First-principles data

| Formula | Case | Theory | Remark | Ground-state q_Bader(Zn) [e] | Bader charge on Zn in the core-hole state, including the charge of the hole [e] |
|---|---|---|---|---|---|
| (0001)-oriented wurtzite-phase ZnO, surface-hydroxylated to 5.6 bridging OH groups/nm² | surface Zn atom (bonded to 4 O; 1.3 Å below the adsorbate-free surface's top heavy atom) beside intact adsorbed SiMe3(NMe2), surface coverage 0.92 nm⁻² | r²SCAN on r²SCAN+rVV10 geometries | the slab has an unscreened polarization field; a bond of the surface opens | 1.27 | 1.85 |